Computed values

At the r2SCAN+rVV10//rev-vdW-DF2 level, the reaction NiCp(NO)* → Ni(NO)* + (Cp)* on Ni-terminated δ-Ni2Si(100) (axes b < a < c) (remark: this method puts whole depositions too far uphill) shows a reaction energy E_rxn, non-interacting separate adsorbates of 0.34 eV. At the PBE0-D3(BJ)/SMD//B3LYP-D4 level, the cleavage of the Si–H bond in the SiGe cluster model SiH(GeH3)F-H by aqueous F⁻ (associative attack at 1 molar etchant, with 3 more water molecules included explicitly) (remark: this method missed its lab check; no saddle was found, so a constrained structure stands in for it; in ωB97M-V/SMD it lies below a neighboring minimum, so is no barrier from that side) shows a ΔG of TS1 for Si-F bond formation at 25 °C with respect to the separate reactants of 32.0 kJ mol⁻¹. According to PBEsol, Be-doped rock-salt MgO (2 Be replacing Mg in 16 formula units) (one quasi-random cell, (001) film at +2% biaxial strain, space group P1, pseudocubic axes a ≤ b, single domain at 0 K and fixed strain) (remark: the same calculation in r2SCAN+rVV10 missed its lab check; r2SCAN+rVV10 misses the rise in permittivity seen in real (Be,Mg)O films) has an isotropic average of the static dielectric tensor of 11.2, a static k value in the film thickness direction of 8.85, a static dielectric tensor component εaa of 12.0, a static dielectric constant along b of 12.7 and a c-axis static dielectric constant of 8.85. According to r2SCAN+rVV10, the reaction Si2H6(g) → SiH3* + SiH3* (dissociative adsorption) at the two atoms of one dimer (bare As and bare As) on c(4×4)β reconstruction of clean GaAs(001) (at the center dimer of a dimer block, 1.28 nm² supercell) (remark: other bonds change too) has a change in zero-point energy from the separated reactants to the product of 0.03 eV. At the transition-state theory on HSE06-D3(BJ)//r2SCAN+rVV10 level, the reaction O-[C6H11]* + HfCl4 → O-HfCl3* + [C6H11]Cl at a full inhibitor layer of 3-hexyne (bound by hexyne + H* → C6H11*; 2.7 per nm²) on a-TiO2 (4.1 OH/nm²) (1.46 nm² supercell, gas pressure 10 Pa) (remark: not checked against measurements; an unconfirmed saddle; one patch of a glass that a learned potential made; with estimated vibrations) shows a log10 of the net rate per site in s⁻¹ at 150 °C, for this reaction in the absence of competing ones of -13.1, a log10 of the net rate per site in s⁻¹ at 250 °C, for this reaction in the absence of competing ones of -8.1 and a log10 of the net rate per site in s⁻¹ at 350 °C, for this reaction in the absence of competing ones of -4.7. At the harmonic transition-state theory on optB88-vdW//rev-vdW-DF2 level, the reaction ScCl* → Sc* + Cl* on Al/Sc-terminated Al3Sc(111) (remark: the same calculation in rev-vdW-DF2 missed its lab check on barriers; the saddle has no imaginary mode on a rigid slab) shows a decadic logarithm of the forward rate coefficient in s⁻¹ at 200 °C of 1.8, a decadic logarithm of the forward rate coefficient in s⁻¹ at 300 °C of 3.7, a decadic logarithm of the forward rate coefficient in s⁻¹ at 400 °C of 5.0 and a log10 of the reverse reaction rate per site in s⁻¹ at unit coverages and 300 °C of 12.4. According to transition-state theory on optB88-vdW//r2SCAN+rVV10, the reaction Ge2H6 → GeH2(GeH3)* + H* (opening one of the surface's Si-O bonds) on dried a-SiO2 substrate with strained Si exposed at the surface and free OH at 1.4 groups/nm² (1.45 nm² supercell, gas pressure 10 Pa) (remark: r2SCAN+rVV10 missed its lab check on sticking probabilities; one patch of a glass that a learned potential made; the product can fall back, so it assumes a further step that takes 1 s; the slab has a lower form) has a log10 of the net rate per site in s⁻¹ at 150 °C, for this reaction in the absence of competing ones of -1.1, a log10 of the net rate per site in s⁻¹ at 250 °C, for this reaction in the absence of competing ones of -2.9, a log10 of the net rate per site in s⁻¹ at 350 °C, for this reaction in the absence of competing ones of -4.5 and a log10 of the net rate per site in s⁻¹ at 450 °C, for this reaction in the absence of competing ones of -5.6. At the r²SCAN level, wurtzite ZnO co-doped with Na (4.17% of cation sites) and Ga (4.17% of cation sites) (zero stress, one Zn44Na2Ga2O48 special quasirandom structure (SQS)) (remark: the same calculation in r2SCAN+rVV10 missed its lab check) shows an ε∞ (E ⊥ c) of 4.23 and an ion-clamped dielectric constant parallel to c of 4.28. According to PBE0-D3(BJ)//ωB97X-D3(BJ), the Pt⁺ + OH + 2e⁻ product channel in the electron ionization of gas-phase Pt(OH) (remark: not checked against measurements) has a thermodynamic energy threshold E_thr at 0 K of 11.95 eV. At the ωB97M-V//r2SCAN+rVV10 level, Si(nPr)Cl3 adsorbed on β-Si3N4(0001) with 6.0 F and 6.0 NH per nm² (coverage 0.67 × 10¹⁴ cm⁻², molecular state) (remark: not checked against measurements) shows an energy of adsorption, negative when adsorption is favorable of -0.57 eV. At the transition-state theory on r2SCAN+rVV10 (no better than guessing on published processes) level, the initial uptake of HfI4 after the inhibitor (dimethylamino)trimethylsilane (100 Pa; a full layer wherever it stays) on bare Ru(0001) versus amorphous HfO2 with 6.7 OH per nm² (precursor at 10 Pa) (remark: this method missed its lab check on sticking probabilities; first steps on ideal surfaces, not a film's selectivity; one patch of a glass that a learned potential made; this approach missed its lab check on selectivity; uptake on HfO2 is rough; uptake on Ru(0001) is rough) shows a decadic logarithm of the uptake rate ratio r(Ru(0001))/r(HfO2) at 150 °C of 4.8 and a decadic logarithm of the uptake rate ratio r(Ru(0001))/r(HfO2) at 250 °C of 4.5. According to PBEsol ΔSCF on r2SCAN+rVV10 geometries, a C atom (bonded to O and 2 C) of intact adsorbed acetone on uncovered (111) face of iridium (at a coverage of 0.98/nm²) has a C 1s core-electron binding energy (CEBE) from EF on a scale anchored to one measured line of 285.97 eV. According to PW6B95-D3(BJ)//ωB97X-D3(BJ), the gas-phase ligand-exchange reaction MoOF4 + SiH2Cl2 → MoH(O)F3 + SiHCl2F (remark: not checked against measurements) has a heat of reaction ΔH at 298 K of -31.7 kJ mol⁻¹. According to ωB97M-V/SMD//B3LYP-D4, the aqueous cleavage of the Si-N bond of Si(OSiH3)2(NH2)-NHSiH3 (a cluster model of silicon oxynitride) by HF with H3O⁺ (3 further explicit waters, etchant at 1 mol/L, its parts already together, associative path) (remark: this method missed its lab check) has a reactant complex (RC) electronic energy relative to infinitely separated reactants of -84.6 kJ mol⁻¹, an Eel(TS1) − Eel(separated reactants) for Si–F bond formation with 2 H transfers of -76.9 kJ mol⁻¹, an electronic energy of formation of the first intermediate (adduct) from the isolated reactants of -130.8 kJ mol⁻¹, an electronic energy of the second saddle point (H transfer) relative to the separated-reactant asymptote of -115.2 kJ mol⁻¹, an electronic energy ΔE of intermediate 2 (adduct) referenced to the free reactants of -135.8 kJ mol⁻¹ and an Eel(TS3, Si–O forming) − Eel(separated reactants) of -130.7 kJ mol⁻¹. At the B2GP-PLYP-D3(BJ)//ωB97X-D3(BJ) level, the gas-phase dissociative ionization e⁻ + tBuNH2 → CH3C(CH2)(CH3)NH2 + H⁺ + 2 e⁻ (parent molecule: tert-butylamine) (remark: this method's mean absolute error is over its lab check's limit) shows a thermodynamic energy threshold E_thr at 0 K of 17.81 eV. According to HSE06, wurtzite AlN co-doped with B (16.7% of cation sites) and Y (16.7% of cation sites) (zero stress, one Al32B8Y8N48 special quasirandom structure (SQS)) (remark: not checked against measurements) has a unit-cell parameter a of 3.222 Å and a unit-cell dimension along the c axis of 4.857 Å.